Calculated properties

optB86b-vdW on r2SCAN geometries run on titanium disilicide (TiSi2) in Cmcm, No. 63, Ti-site K (remark: not checked against measurements) finished: dissolution energy of K with elemental bulk K and Ti as reference states = 5.68 eV
r2SCAN on r2SCAN+rVV10 geometries run on a-MgSiO3, one Kr atom, at one cell's lowest site, centred 2.69 Å from the nearest atom of the undisturbed glass, closest contact Kr to O 2.85 Å (remark: not checked against measurements; a learned potential made the glass; bonds of the glass change; counted from a lower form of the glass) finished: dissolution energy (referenced to the free gas, negative if favorable) = 0.34 eV
RPBE on r2SCAN geometries run on RhSi in Pnma, V on Si's site (remark: not checked against measurements) finished: dissolution energy of V with elemental bulk V and Si as reference states = 2.04 eV
r2SCAN meta-GGA run on C1 W1 in P-6m2, No. 187, Hf_W, rich limits set by the pure elements or spontaneous vacancies, ignoring other compounds (remark: not checked against measurements; may not be converged with the cell's size) finished: heat of solution of bulk hafnium at the W-rich limit = 0.74 eV, heat of solution of bulk hafnium at the C-rich limit = 0.28 eV
r2SCAN+rVV10 on rescaled r2SCAN geometries run on Ru1 Ti1 in Pm-3m, No. 221, F_i, most stable site, F next to 2 Ru and 4 Ti, F taken from F2 gas (remark: not checked against measurements) finished: solution energy without ZPE correction = 0.60 eV, solution energy including r2SCAN zero-point energy = 0.62 eV
RPBE on r2SCAN geometries run on excess Nb atom in non-crystalline Ru72B28, relaxed from the largest voids, mean over sites (remark: not checked against measurements; a learned potential made the glass) finished: formation energy in the Nb-rich limit (bulk Nb reference) = -0.33 eV
PBEsol on r2SCAN geometries run on N1 V2 in P-31m, No. 162, In_V, rich limits set by the pure elements or spontaneous vacancies, ignoring other compounds (remark: not checked against measurements) finished: heat of solution of bulk indium at the V-rich limit = 4.24 eV, heat of solution of bulk indium at the N-rich limit = 2.55 eV
r2SCAN meta-GGA run on Zr in P6_3/mmc, No. 194, C_i, most stable site, C next to 6 Zr, C taken from diamond (remark: this method missed its lab check on heats of solution) finished: solution energy without ZPE correction = -1.98 eV